RPBE gives YLaGd$_{2}$O$_{6}$ (P3m1, #156) (1 + 1 superlattice) a max. atomic spin moment m$_{s}$ of 6.947 Bohr magnetons. r²SCAN gives VMoSe$_{4}$ (P-6m2, #187) a max. atomic spin moment m$_{s}$ of 1.078 Bohr magnetons. GGA-PBEsol predicts that V$_{2}$Cs$_{2}$I$_{3}$Br$_{3}$ (P-6m2, #187) (1 + 1 superlattice) has a max. atomic spin moment m$_{s}$ of 2.478 Bohr magnetons. AM05 gives ReScCa$_{2}$O$_{6}$ (Fm-3m, #225) (remark: doubtful) a max. atomic spin moment m$_{s}$ of 0.001 Bohr magnetons. GGA-PBEsol gives a 2D sheet of cobalt dichloride a max. atomic spin moment m$_{s}$ of 2.443 Bohr magnetons. HSE06 predicts that rhombohedral BFO (R3c, #161) (remark: not the ground state) has a max. atomic spin moment m$_{s}$ of 4.256 Bohr magnetons. In the lab, it shows an ordered moment of 3.75 μB (R3c, for Fe). HSE03 gives a 2D sheet of cobalt(IV) oxide (two layers, turned 180°, O over O) a max. atomic spin moment m$_{s}$ of 1.137 Bohr magnetons. GGA-PBE predicts that VCrS4 (P2221) (2 + 2 superlattice) has a max. atomic spin moment m$_{s}$ of 2.272 Bohr magnetons.